First-principles data

- Ga3NAsSb (space group Imm2): DFT-r2SCAN density of states within about 0.2 eV of the Fermi level 0.173 states/eV per atom
- Ni5Ge (010) (space group Cmmm), 10.4 Å film: DFT-HSE06 (remark: doubtful: the run may have ended in a false, metastable or unconverged electronic or spin state) density of states within about 0.2 eV of the Fermi level 0.190 states/eV per atom, spin polarisation near the Fermi level 12.98 %, largest spin moment on one atom 0.927 μB
- LaZnGa3 (space group P21/m): DFT-r2SCAN density of states within about 0.2 eV of the Fermi level 0.314 states/eV per atom, shear modulus (Hill average) 41.21 GPa, Young's modulus (Hill average) 103.6 GPa, Poisson's ratio (Hill average) 0.257, longitudinal speed of sound in a polycrystal 4.269 km/s, transverse speed of sound in a polycrystal 2.440 km/s
- KRh2P2 (space group I4/mmm), (100) surface, 3.9 Å film: DFT-HSE06 density of states within about 0.2 eV of the Fermi level 0.547 states/eV per atom
- TiWB2 (space group Amm2): DFT-HSE06 density of states within about 0.2 eV of the Fermi level 0.155 states/eV per atom, mean Fermi velocity 5.502 10⁵ m/s
- ZrTa8Nb2 (001) (space group C2/m), 7.1 Å film: DFT-PBEsol density of states within about 0.2 eV of the Fermi level 1.140 states/eV per atom
- Sc5GeS4, (110)-cut slab, about 12 Å thick ({210} on the underlying cubic axes), with In for the outermost Sc: DFT-r2SCAN density of states within about 0.2 eV of the Fermi level 0.214 states/eV per atom
- Ir3Zn2 (space group R-3m): DFT-PBEsol density of states within about 0.2 eV of the Fermi level 0.635 states/eV per atom, shear modulus (Hill average) 109.0 GPa, Young's modulus (Hill average) 287.2 GPa, elastic constant C11 465.4 GPa, elastic constant C12 167.6 GPa, elastic constant C13 159.6 GPa